DFT (PBE) run on Pd₂Rh (C2/m) finished: DOS near EF (about ±0.2 eV) = 2.052 states/eV per atom
DFT (PBE) run on NbHfSe2Te2 (P2/m), sheet, 2 layers finished: DOS near EF (about ±0.2 eV) = 0.555 states/eV per atom
r2SCAN+rVV10 run on nisbite (NiSb₂), (001) surface plane, 7.8 Å slab finished: DOS near EF (about ±0.2 eV) = 0.544 states/eV per atom
DFT (PBE) run on (110)-oriented β1-ZnNi surface (P4/mmm), 7.5 Å slab finished: DOS near EF (about ±0.2 eV) = 0.491 states/eV per atom
DFT-LDA run on CsCl-type MnV finished: DOS near EF (about ±0.2 eV) = 0.356 states/eV per atom, mean Fermi velocity ⟨vF⟩ = 5.334 10⁵ m/s
DFT (PBEsol) run on Pd₃P, (010) surface slab, with a thickness of about 7 Å finished: DOS near EF (about ±0.2 eV) = 0.368 states/eV per atom
DFT (PBE) run on Pt2Al3, (10-10) film, about 11 Å thick, with Ga for the outermost Al finished: DOS near EF (about ±0.2 eV) = 0.322 states/eV per atom
PW91 run on NiAl2 (Immm), (001) surface, 16.0 Å film finished: DOS near EF (about ±0.2 eV) = 0.477 states/eV per atom
optB88-vdW run on Ir2P, (111) film, about 10 Å thick, with Ru for the outermost Ir finished: DOS near EF (about ±0.2 eV) = 0.805 states/eV per atom
SCAN run on NbSnS4 (P2/m), sheet, 2 layers finished: DOS near EF (about ±0.2 eV) = 0.416 states/eV per atom
rVV10 run on TaNb2C3 (P-3m1), (10-10) surface, 11.0 Å film finished: DOS near EF (about ±0.2 eV) = 0.403 states/eV per atom
DFT (PBEsol) run on (001)-oriented rock-salt InP surface, 10.9 Å slab finished: DOS near EF (about ±0.2 eV) = 0.467 states/eV per atom
DFT (PBEsol) run on In₂BSb₃ (Imm2) finished: DOS near EF (about ±0.2 eV) = 0.083 states/eV per atom
DFT (PBEsol) run on Cu₂Ni, (010) surface slab, thickness of about 11 Å, with substitution of the outermost Cu by Al finished: DOS near EF (about ±0.2 eV) = 0.545 states/eV per atom
optB88-vdW run on (100)-oriented MnP-type ZrTe surface, 3.7 Å slab finished: DOS near EF (about ±0.2 eV) = 1.639 states/eV per atom
DFT (PBEsol) run on (001)-oriented Ta₃Ge₂Si₄ surface (C222), 19.9 Å slab finished: DOS near EF (about ±0.2 eV) = 0.531 states/eV per atom
rev-vdW-DF2 run on CoSBr (Pmmn) finished: DOS near EF (about ±0.2 eV) = 0.275 states/eV per atom
DFT (PBE) run on (101)-oriented L10 GaMn surface, 10.9 Å slab finished: DOS near EF (about ±0.2 eV) = 0.616 states/eV per atom, electron spin polarization in an energy window around EF = -29.47 %, maximum spin magnetic moment on a single atom = 2.977 μB
DFT (PBE) run on (001)-oriented Zr₂Hf₃ surface (C2/m), 7.2 Å slab finished: DOS near EF (about ±0.2 eV) = 1.445 states/eV per atom
r2SCAN meta-GGA run on ReMgN₂ (P6₃/mmc) finished: DOS near EF (about ±0.2 eV) = 0.721 states/eV per atom
r2SCAN meta-GGA run on (100)-oriented Nb₂CN surface (Imm2), 4.5 Å slab finished: DOS near EF (about ±0.2 eV) = 0.720 states/eV per atom
DFT (PBE) run on rock-salt HfC (Fm-3m), (001) surface, 11.6 Å film finished: DOS near EF (about ±0.2 eV) = 0.146 states/eV per atom
DFT (PBE) run on Ag₂Sc, (100) surface slab, thickness of about 7 Å, with substitution of the outermost Ag by Au finished: DOS near EF (about ±0.2 eV) = 0.769 states/eV per atom
DFT (PBE) run on WAlBi (I4mm), (100) surface, 5.3 Å film finished: DOS near EF (about ±0.2 eV) = 0.700 states/eV per atom